{"formula": "hydroxylated wurtzite ZnO(0001) surface with 5.6 OH per nm² in bridge sites", "case": "surface Zn atom (bonded to 4 O, and to O of the adsorbate; 1.1 Å below the adsorbate-free surface's top heavy atom; one of 2 alike) beside the adsorbed product of the step OH* + EtOH → OEt* + H2O, coverage 0.92 per nm²", "xc": "PBEsol ΔSCF on r²SCAN+rVV10 geometries", "remark": "the slab has an unscreened polarization field; the slab's own field lowers the top's lines by roughly 0.2 eV against the substrate's; the product may have lower forms", "Zn 2p3/2 BE shift from the substrate signal [eV]": 0.30}